compound  space group  case  method  remark  result
ScPtIn  P-62m  -  DFT-HSE06  -  electronic DOS in a window of about ±0.2 eV centered on the Fermi energy 0.530 states/eV per atom
LiIr2  Fd-3m  -  DFT-HSE06  -  electronic DOS in a window of about ±0.2 eV centered on the Fermi energy 0.620 states/eV per atom; VRH shear modulus G 54.84 GPa; isotropic Young's modulus in the Voigt–Reuss–Hill (VRH) scheme 149.9 GPa; C11 228.0 GPa; C12 167.5 GPa; C44 81.56 GPa
ScRh2NiB  P4/mmm  +1.5% biaxial strain in the (110) plane  DFT-HSE06  -  electronic DOS in a window of about ±0.2 eV centered on the Fermi energy 0.040 states/eV per atom; strain energy Es 6.444 meV per atom; mean in-plane stress σ∥ (positive = tensile) 5.272 GPa
RuNiPt2  Fm-3m  -  DFT-r2SCAN  -  electronic DOS in a window of about ±0.2 eV centered on the Fermi energy 1.050 states/eV per atom; Fermi velocity averaged over the Fermi surface 3.163 10⁵ m/s; spin polarisation near the Fermi level -13.22 %; largest single-site spin moment (m_max) 1.827 μB
Cr6ZnSi  P4/mmm  -  DFT-r2SCAN  doubtful  electronic DOS in a window of about ±0.2 eV centered on the Fermi energy 0.325 states/eV per atom; spin polarisation near the Fermi level -83.51 %; largest single-site spin moment (m_max) 2.785 μB
Ba2AuCu  R3m  -  optB88-vdW  -  electronic DOS in a window of about ±0.2 eV centered on the Fermi energy 0.625 states/eV per atom; Fermi velocity averaged over the Fermi surface 3.663 10⁵ m/s; VRH shear modulus G 8.49 GPa; isotropic Young's modulus in the Voigt–Reuss–Hill (VRH) scheme 22.28 GPa; C11 44.73 GPa; C12 19.51 GPa
ZrTiN2  Pmmn  -  r²SCAN+D3(BJ)  -  electronic DOS in a window of about ±0.2 eV centered on the Fermi energy 0.372 states/eV per atom
Gd3ScS  Pm-3m  -  DFT-r2SCAN  -  electronic DOS in a window of about ±0.2 eV centered on the Fermi energy 0.756 states/eV per atom; spin polarisation near the Fermi level -32.01 %; VRH shear modulus G 33.75 GPa; isotropic Young's modulus in the Voigt–Reuss–Hill (VRH) scheme 84.13 GPa; C11 124.1 GPa; C12 20.85 GPa
CoTe5  P2/m  at 1 GPa  PBEsol+SOC  -  electronic DOS in a window of about ±0.2 eV centered on the Fermi energy 0.583 states/eV per atom
Mg2Hg2S3Te  Cmmm  -  MS-PBEl  -  electronic DOS in a window of about ±0.2 eV centered on the Fermi energy 0.189 states/eV per atom
WMoIrCo  Pmmm  -1.2% biaxial strain in the (001) plane  r²SCAN+SOC  -  electronic DOS in a window of about ±0.2 eV centered on the Fermi energy 0.536 states/eV per atom; Fermi velocity averaged over the Fermi surface 5.933 10⁵ m/s; strain energy Es 7.094 meV per atom; mean in-plane stress σ∥ (positive = tensile) -6.898 GPa
LaMgNi2Ga2  P-3m1  at 3 GPa  AM05  -  electronic DOS in a window of about ±0.2 eV centered on the Fermi energy 0.606 states/eV per atom
Sr2ZnGa3  Cm  -  DFT (LDA)  -  electronic DOS in a window of about ±0.2 eV centered on the Fermi energy 0.380 states/eV per atom
ZrRhAl2  P4/mmm  -  DFT-HSE06  -  electronic DOS in a window of about ±0.2 eV centered on the Fermi energy 0.506 states/eV per atom; Fermi velocity averaged over the Fermi surface 5.206 10⁵ m/s
TiTa3Nb4  P4/mmm  -  DFT-r2SCAN  -  electronic DOS in a window of about ±0.2 eV centered on the Fermi energy 1.582 states/eV per atom
MgY2Sc  P4/mmm  -  DFT-HSE06  -  electronic DOS in a window of about ±0.2 eV centered on the Fermi energy 0.904 states/eV per atom; Fermi velocity averaged over the Fermi surface 2.386 10⁵ m/s; VRH shear modulus G 25.42 GPa; isotropic Young's modulus in the Voigt–Reuss–Hill (VRH) scheme 64.07 GPa; C11 70.51 GPa; C12 23.86 GPa
Pd3FeCu2  P4/mmm  -  DFT-HSE06  -  electronic DOS in a window of about ±0.2 eV centered on the Fermi energy 0.211 states/eV per atom; spin polarisation near the Fermi level -14.36 %; largest single-site spin moment (m_max) 3.768 μB
Ni2B  I4/mcm  -2% biaxial strain in the (001) plane  HSE03  -  electronic DOS in a window of about ±0.2 eV centered on the Fermi energy 0.380 states/eV per atom; strain energy Es 10.91 meV per atom; mean in-plane stress σ∥ (positive = tensile) -10.88 GPa
Nb3Mo2Co  P4/mmm  -  HSE12  -  electronic DOS in a window of about ±0.2 eV centered on the Fermi energy 0.467 states/eV per atom
Zr4CN3  R-3m  +1.5% shear strain between [0001] and [1-100]  r²SCAN+SOC  -  electronic DOS in a window of about ±0.2 eV centered on the Fermi energy 0.295 states/eV per atom
AgAl7  P4/mmm  -  DFT-PBEsol  doubtful  electronic DOS in a window of about ±0.2 eV centered on the Fermi energy 0.380 states/eV per atom
CaTiPd2  P4/mmm  on the lattice of CaTiNi2  DFT-HSE06  -  electronic DOS in a window of about ±0.2 eV centered on the Fermi energy 0.576 states/eV per atom
CoSiN2  P6_3/mmc  on the lattice of CoCN2  DFT-PBEsol  -  electronic DOS in a window of about ±0.2 eV centered on the Fermi energy 0.737 states/eV per atom
Zn3In  I4/mmm  -  DFT-PBEsol  -  electronic DOS in a window of about ±0.2 eV centered on the Fermi energy 0.299 states/eV per atom